Calculated properties

Ga4Ge3 (C2/m, No. 12), constrained to the Sn4Ge3 lattice by LAK => DOS near E_F (about ±0.2 eV) 0.455 states/eV per atom
SnGeO2S2 (Cmmm, No. 65), 12 GPa by PBE (remark: doubtful) => DOS near E_F (about ±0.2 eV) 0.076 states/eV per atom
Li2ZrMoO4 (P-6m2, No. 187) by PBEsol => DOS near E_F (about ±0.2 eV) 0.644 states/eV per atom
CoPt3Al6 (P3m1, No. 156), +1.6% (0001) biaxial strain by LAK => DOS near E_F (about ±0.2 eV) 0.329 states/eV per atom
MgSiAs2 (R-3m, No. 166) by rSCAN => DOS near E_F (about ±0.2 eV) 0.369 states/eV per atom, ⟨v_F⟩ 6.493 10⁵ m/s
Co3Pd2Ni3 (Pm, No. 6), +2% (001) biaxial strain by PBE => DOS near E_F (about ±0.2 eV) 1.319 states/eV per atom, spin polarization near the Fermi level -76.48 %, largest local spin magnetic moment μ_spin 1.874 μ_B, E(ε) − E(0) 9.472 meV per atom, mean biaxial stress (tension positive) 6.026 GPa
CuInAsCl, isolated sheet by LDA (VWN) (remark: doubtful) => DOS near E_F (about ±0.2 eV) 0.490 states/eV per atom
SnSeTe, isolated sheet, both in-plane lattice constants changed by +1.2% by LDA => DOS near E_F (about ±0.2 eV) 0.365 states/eV per atom, E(ε) − E(0) 2.579 meV per atom, average in-plane stress (tensile positive) 0.815 N/m
TlCu4S3 (P4/mmm) by TPSS => DOS near E_F (about ±0.2 eV) 0.468 states/eV per atom
BaAlSi (P-6m2, No. 187), -1.5% (0001) biaxial strain, out-of-plane dimension fixed by r²SCAN+D3(BJ) => DOS near E_F (about ±0.2 eV) 0.461 states/eV per atom, ⟨v_F⟩ 4.928 10⁵ m/s, E(ε) − E(0) 6.418 meV per atom, mean biaxial stress (tension positive) -2.570 GPa
GaAlSe3 (Imma, No. 74) by PBE => DOS near E_F (about ±0.2 eV) 0.203 states/eV per atom
InGa2NAs2 (P3m1, No. 156) by PBE => DOS near E_F (about ±0.2 eV) 0.159 states/eV per atom, VRH shear modulus G 15.68 GPa, polycrystalline Young's modulus (Hill) 43.52 GPa, second-order elastic constant C11 75.63 GPa, second-order elastic constant C12 66.37 GPa, second-order elastic constant C13 40.58 GPa